* La$_2$Ni$_4$AgGe$_3$ (No. 115): r2SCAN nearest neighbours (Ni–Ge) 2.36 Å, nearest neighbours (Ni–Ag) 2.50 Å, nearest neighbours (La–Ni) 3.19 Å
* Bi$_5$Ga$_2$O$_{12}$ (No. 12): r2SCAN resistivity times mean free path along worst axis 165 ×10⁻¹⁶ Ω m², spin polarisation of current -83 %
* PdAg$_2$Zn$_3$ (No. 123): r2SCAN interband ε2 (0.5 eV) 58, interband ε2 (0.75 eV) 29, interband ε2 (1 eV) 11, interband ε2 (1.25 eV) 6.6, interband ε2 (1.5 eV) 3.7, interband ε2 (2 eV) 1.8
* Pb$_3$Br$_5$Cl (No. 12): r2SCAN+rVV10 volume 36.6 Å³/atom
* Y$_2$TiInN (No. 123): r2SCAN mean Bader charge (Y) 1.56 e, mean Bader charge (Ti) 0.90 e, mean Bader charge (In) -1.97 e, mean Bader charge (N) -2.04 e
* BaSrAu2P2 (P-3m1): r2SCAN plasma frequency 1.02 eV, rms Fermi velocity 3.56 ×10⁵ m/s, resistivity times mean free path 205 ×10⁻¹⁶ Ω m², lowest plasma frequency 0.41 eV, highest plasma frequency 1.22 eV, resistivity times mean free path along best axis 151 ×10⁻¹⁶ Ω m²
* TaCo$_5$Ga$_4$ (No. 123): r2SCAN electrons per atom (filled shells, Ta 5d) 4.1, band centre from the Fermi level (filled shells, Ta 5d) -2.81 eV, electrons per atom (filled shells, Co 3d) 7.9, band centre from the Fermi level (filled shells, Co 3d) -2.06 eV, electrons per atom (filled shells, Ga 4s) 1.1, band centre from the Fermi level (filled shells, Ga 4s) -7.73 eV
* Au$_2$SCl$_2$ (No. 2): r2SCAN+rVV10 hole mass (at 34° from [1−11]) 0.35 m_e, hole mass (at 4° from [110]) 0.77 m_e, hole mass (at 19° from the normal to the ab plane) 3.6 m_e
* CsYCoS$_3$ (No. 63): r2SCAN+rVV10 nearest neighbours (Co–S) 2.28 Å, nearest neighbours (Y–S) 2.72 Å, nearest neighbours (Cs–S) 3.50 Å
* LaSc2Fe9 (R-3m): r2SCAN plasma frequency 3.20 eV, rms Fermi velocity 3.09 ×10⁵ m/s, resistivity times mean free path 17.1 ×10⁻¹⁶ Ω m², lowest plasma frequency 2.68 eV, highest plasma frequency 3.43 eV, resistivity times mean free path along best axis 13.9 ×10⁻¹⁶ Ω m²
* Nb$_5$MoMn$_4$ (No. 123): r2SCAN states at the Fermi level 0.45 per eV per atom
* TiFePd$_4$ (No. 65): r2SCAN magnetisation 0.41 T, spin polarisation at Fermi level -40 %